Formula & Symmetry & Case & Functional & Remark & Unpaired electrons outside 4f shells (charge +1) & Unpaired electrons outside 4f shells (charge 0) \\
\hline
WAcTmO₆ & P312, no. 149 & Zr atom occupying a Tm lattice site (Zr_Tm) & r2SCAN with HSE06 band edges & further charges may be stable & 0.00 & 1 \\
PdCaP₂O₇ & Imma, no. 74 & Ho atom occupying a Ca lattice site (Ho_Ca) & r2SCAN with HSE06 band edges & - & 0.00 & 1 \\